Calculated properties

Task: estimate the r2SCAN+D3(BJ)-ATM result for Cd$_4$MgS$_3$Te$_2$(100) surface (I-4m2) (8.6 Å film).
Answer: electron affinity 3.95 eV

Task: estimate the HSEsol result for substitutional Sn on the As site ($\mathrm{Sn_{As}}$) in AgAl$_3$As$_2$Se$_2$ (P-4m2) (1 in 8).
Answer: theoretical widest band gap in the vicinity of the Fermi level 0.650 eV, theoretical E$_{gap}$ (HOMO-LUMO) 0.000 eV and largest on-site spin moment 0.268 μB

Q: What does TASK give for Sm-type Li(0001) surface (5.0 Å film)?
A: The DOS within ~0.2 eV of E$_F$ is 0.459 states/eV per atom.

Q: What does r2SCAN+D3(BJ) give for a sheet of Ta2BSe2 (R-3m) (1 layer)?
A: The formation energy from the elements is -0.84 eV atom⁻¹.

Task: estimate the vdW-DF result for the (100) surface of Co2AgCu (I4/mmm) (5.3 Å film) (remark: doubtful: it includes the strain energy of another functional's geometry).
Answer: E$_{surf}$ 1.50 J/m2

Q: What does r²SCAN give for a neutral I antisite on the Ge site ($\mathrm{I_{Ge}}$) in Cs$_2$GeI$_4$ (I4/mmm) (35-atom cell) (remark: doubtful: the moment doesn't fit the electron count, so bands are partly filled on this k-mesh)?
A: The cell spin magnetic moment is 1.5 μB and the largest on-site spin moment is 0.560 μB.

Q: What does MACE-MPA-0 (machine-learned potential) give for Al$_8$Mo$_2$W (C2/m) (remark: without LO-TO splitting)?
A: The highest optical phonon frequency at Γ is 372 1/cm.

Q: What does r2SCAN+SOC give for Ca$_3$Ga$_3$PtSn$_2$(10-10) surface (P-62m) (12.5 Å film)?
A: The workfunction is 3.31 eV.

Q: What does HSE06 give for substitutional Mg on the Pt site ($\mathrm{Mg_{Pt}}$) in MnP-type PtSi (1 in 16)?
A: The substitution energy E$_{sub}$ is 2.25 eV.

Task: estimate the SevenNet-0 (machine-learned potential) result for Eu$_2$O$_2$S (P-3m1).
Answer: volume per atom 18.4 Å³/atom

Q: What does TASK give for Bi substituting for Si in Ag2ZnSiTe4 (I-4) (1 in 5)?
A: The cell spin magnetic moment is 0.997 μB and the largest on-site spin moment is 0.121 μB.

Task: estimate the HSE06 result for Mg$_3$Rh$_4$W(100) surface (I4/mmm) (4.3 Å film).
Answer: workfunction 3.99 eV